H2 adsorbed on Si-terminated CoSi2(111) precovered with 2.0 Co(Cp) per nm², 1.49 nm² surface supercell by RPBE//rev-vdW-DF2 (remark: the same calculation in rev-vdW-DF2 missed its lab check on clean surfaces; the clean surface's cell may differ in width) → change in adsorbate binding energy from the clean surface (positive = weakened, negative = strengthened) 0.00 eV
dissociative electron ionisation of an isolated IrCl(PF3) molecule into IrCl⁺, neutral PF3 and 2 outgoing electrons by B2GP-PLYP-D3(BJ)//ωB97X-D3(BJ) (remark: not checked against measurements) → 0 K thermochemical threshold energy 11.63 eV
adsorbate-free Mo (110) facet, Si atom (in SiH3; bonded to 3 H, and to 3 Mo of the surface) of the adsorbed product of the step SiH3(NiPr2) → SiH3* + NiPr2*, surface coverage 0.89 nm⁻² by PBEsol ΔSCF on r2SCAN+rVV10 geometries (remark: its lab check passed, but had no case like this; the product may have lower forms) → Si 2p3/2 core-electron binding energy (CEBE) from EF on a scale anchored to one measured line 99.80 eV
(001) rs-MgO/rs-CaO SL, period of 2 + 2 cation planes, relaxed to zero stress, P4/nmm symmetry, axes apc ≤ bpc by r2SCAN+rVV10 (remark: not checked against measurements) → lattice constant a 4.570 Å, cell length b 4.570 Å, unit cell parameter c 4.451 Å, V/Z 23.24 Å3
hydrogen adatom on silicon-precovered ruthenium (0001) (15.7 × 10¹⁴ Si atoms/cm²), 1.59 nm² surface supercell by rev-vdW-DF2 (remark: the search may have missed a lower arrangement of the layer) → shortest H–Si bond length between adsorbate and surface 1.50 Å
amorphous-phase InGaZnO4, Zn atom (bonded to 3 O; to 4 O without the defect; 2.56 Å from the defect) at an O vacancy (charge 0; the missing O was bonded to 2 In and 1 Zn; nearest metals In at 1.7 Å, In at 2.0 Å, Zn at 2.6 Å, Ga at 3.4 Å and Ga at 3.7 Å) by LAK on r2SCAN geometries (remark: such values missed their lab check; a learned potential made the glass) → ⁶⁷Zn NMR quadrupolar coupling parameter C_Q 52.3 MHz
polar Pca2₁ phase of Hf0.5Zr0.5O2 with 18.8 cat.% Yb and compensating vacancies on 4.69% of O sites, zero stress, one Hf13Zr13Yb6O61 special quasirandom structure (SQS) by r2SCAN+rVV10 (remark: the polar phase is strongly distorted) → average low-frequency dielectric constant at constant strain 24.1, static k value along the long a-axis at fixed strain 20.8, ε22(0), electronic plus ionic, at fixed strain 23.9, εcc(0) at fixed strain, c being the polar axis 27.5
gas-phase reaction Ba(OEt)2 → BaH(OEt) + MeCHO by CCSD(T)//PBE0-D3(BJ) (remark: not checked against measurements) → 298 K reaction enthalpy 229.4 kJ mol⁻¹
gas-phase reaction HfCp2(NMe2)2 → HfCp2H(NMe2) + MeN=CH2 by CCSD(T)//PBE0-D3(BJ) (remark: not checked against measurements) → 298 K reaction enthalpy 152.8 kJ mol⁻¹
diamond cubic Si (Fd-3m), Zn on Si's site next to interstitial H, charge 0, spin 1/2, about C1 symmetry, nucleus: Si with 4 Si at 2.36 to 2.37 Å, 7.77 Å from the atom with the most spin by DD-PBE0 on HSE06 geometries (remark: probably depends on the cell's size) → integrated spin magnetization in the atom's Voronoi volume 0.024 electrons
O vacancy in amorphous In–Ga–Zn–O with a cation ratio In:Ga:Zn of 1:1:4, sample-averaged by r2SCAN + transition-state theory (remark: a learned potential made the glass; not checked against measurements) → log10 of the defect diffusivity in cm²/s, charge +2, 100 °C -19.8, log10 of the defect diffusivity in cm²/s, charge +2, 200 °C -15.9, log10 of the defect diffusivity in cm²/s, charge +2, 300 °C -13.3, log10 of the defect diffusivity in cm²/s, charge +2, 400 °C -11.4
gas-phase dissociation AlMe3(PH3) → AlMe3 + PH3 by ωB97M-V//ωB97X-D3(BJ) (remark: not checked against measurements) → bond dissociation energy at 0 K 0.37 eV
ZrO2 (Pca2_1, No. 29), O-site B (BO), Wyckoff 4a site, coordinated by 4 Zr and 3 O, mean neighbour distance 2.35 Å by DD-RSH-CAM (remark: this charge state isn't settled) → shortest B–O bond length, q = +3 1.45 Å, displacement of B from the lattice site in charge state +3 1.52 Å, shortest B–O bond length, q = +1 1.48 Å, displacement of B from the lattice site in charge state +1 1.11 Å, shortest B–Zr bond length, q = -3 2.13 Å, displacement of B from the lattice site in charge state -3 0.13 Å
silver in place of an tungsten atom in amorphous W2C, averaged over the different sites by RPBE on r2SCAN geometries (remark: not checked against measurements; a learned potential made the glass; only 1 site gave a value; sites were chosen for an easy hop of the host's atom) → energy gained on bringing a W vacancy from far away to a neighbouring site -0.62 eV, vacancy-mediated migration barrier into an adjacent W vacancy 0.69 eV, Q − Q_self for the vacancy hop, with W as the self-diffusing atom (barrier difference less binding) 0.34 eV
Si-for-Sn substitution in a freestanding 1T-phase SnS2 monolayer by HSE06 (remark: such sites, shapes and spins missed their lab check) → total magnetic moment (spin only) in charge state +2 0.0 μB, nearest-neighbor Si–S distance in charge state +2 2.12 Å, Bader charge of the Si atom in charge state +2 2.67 e, total magnetic moment (spin only) in charge state +1 1 μB, nearest-neighbor Si–S distance in charge state +1 2.27 Å, Bader charge of the Si atom in charge state +1 2.49 e
In3Te4 (R-3m, No. 166), structure optimized with r2SCAN by PBEsol (remark: without dispersion, so weakly bound layers or chains may lie too far apart) → ρ₀λ product along a (constant mean free path approximation) 29.7 ×10⁻¹⁶ Ω m², product of bulk resistivity and electron mean free path for current along c, with constant mean free path 137 ×10⁻¹⁶ Ω m², ρλ (constant λ, from direction-averaged σ) 40.2 ×10⁻¹⁶ Ω m²
POBr2⁻ + Br dissociation channel of electron attachment to an isolated POBr3 molecule by B2GP-PLYP-D3(BJ)//ωB97X-D3(BJ) (remark: not checked against measurements) → 0 K thermochemical threshold energy -0.97 eV
the reaction Al(N(CH3)2)3Cl* → Al(N(CH3)2)3* + Cl* on Al-terminated γ-TiAl(110) by rev-vdW-DF2 → d(Al–Cl) at the transition state for the bond being cleaved 2.95 Å, magnitude of the imaginary vibrational wavenumber at the saddle point, slab kept rigid 78 cm-1, q_ads(TS), net Bader charge -1.28 e, ZPE difference between transition state and initial state -0.06 eV
amorphous In-Ga-O with In:Ga = 3:1, O atom (of a hydroxyl; neighbours In at 2.22 Å (which has 6 O), In at 2.26 Å (6 O), In at 2.60 Å (7 O); H at 0.975 Å; 0.97 Å from the defect) at interstitial H (charge +1; as a hydroxyl; nearest metals In at 2.6 Å, In at 2.7 Å, In at 2.8 Å, Ga at 2.9 Å and In at 3.5 Å) by r2SCAN (remark: such values missed their lab check; a learned potential made the glass) → oxygen-17 quadrupolar coupling C_Q -5.65 MHz, electric field gradient asymmetry parameter 0.04
surface reaction IrF6(ads) + SiI3(ads) → IrF5(ads) + SiFI3(ads) on Si-terminated IrSi(011) (lattice parameters b < a < c) by RPBE//rev-vdW-DF2 (remark: only an estimate, as no saddle converged) → reaction barrier referenced to the separately adsorbed reactants 3.15 eV
amorphous Al2O3 with 7.2 OH per nm², reaction SiMe2(nOct)(NMe2) → SiMe2(nOct)* + NMe2* (SiMe2(nOct)(NMe2) = (dimethylamino)dimethyl(octyl)silane), 2.22 nm² cell, gas at 10 Pa by transition-state theory on rev-vdW-DF2//r2SCAN+rVV10 (remark: this method missed its lab check on sticking probabilities; a lower path may exist; crowded by its periodic images; one patch of a glass that a learned potential made; the slab has a lower form; with estimated vibrations) → lg(k/s⁻¹) for the reaction starting from the adsorbed state, 250 °C -6.1
reaction Rh(C2H4)2(Cp)* → Rh(cyclo[CCHCHCHCH])(C2H4)2* + H* on Rh(111) precovered with 1.9 (Cp) per nm², 1.57 nm² surface supercell by optB88-vdW//rev-vdW-DF2 (remark: the same calculation in rev-vdW-DF2 missed its lab check on clean surfaces' barriers; any barrier to entering the layer is left out) → ETS − E(gas-phase reactant) -0.60 eV
low-cristobalite SiO2 (101) facet terminated by single silanols at 4.9/nm², O atom (in CHNO; bonded to C; accepting 2 H bonds from O) of reacted HNCO (turned into CH2NO2 (with OH from the slab, on Si)), surface coverage 0.61 nm⁻² by HSE06 ΔSCF on r2SCAN+rVV10 geometries (remark: its lab check passed, but had no case like this; other products may be lower) → O 1s core ionization energy (relative to the vacuum level of the surface with no adsorbate, calibrated using one experimental peak) 537.86 eV, ΔBE(O 1s) vs. the substrate peak -0.09 eV
gas-phase dissociative ionization e⁻ + IrH(chd) → IrH⁺ + chd + 2 e⁻, chd: 1,3-cyclohexadiene by ωB97M-V//ωB97X-D3(BJ) (remark: not checked against measurements) → 0 K thermochemical threshold energy 11.68 eV